We ran r2SCAN+rVV10 on the band of the umbrella of SiH3 bonded to O (mixed with the O-Si stretch of SiH3 bonded to O; the lower in wavenumber of 2 such; one mode per cell) at the reacting site after the step Hf-O-H* + SiH3(NiPr2) → Hf-O-SiH3* + HNiPr2 (earlier: HfCl4 binds at O-H and loses Cl as HCl, then H2O replaces the grafted group's Cl with OH, releasing HCl (three times)) on SiO2(101) (α-cristobalite, 4.9 single silanols/nm²) (computational cell 1.6 nm² in area) (remark: such values missed their lab check in r2SCAN+rVV10; the product may have lower forms) and found that its harmonic vibrational wavenumber ν̃ is 978 cm-1 and its harmonic wavenumber with deuterium substituted for hydrogen is 735 cm-1.